## (010) TiIrSi2 surface (P21/m), 4.0 Å thick
r²SCAN results
remark: doubtful: it includes the strain energy of another functional's geometry
surface energy: 1.47 J/m2

## Ta5NbN6 (P-62m), (10-10) surface, 9.0 Å film
r²SCAN results
surface energy: 3.33 J/m2

## Ti2NiSn (Ama2), (100) surface, 4.6 Å film
MACE-MPA-0 (machine-learned potential) results
surface energy: 1.25 J/m2

## (11-20) ordered Mg0.5Zn0.5O surface (P3m1), 4.9 Å thick
PBE results
surface energy: 1.13 J/m2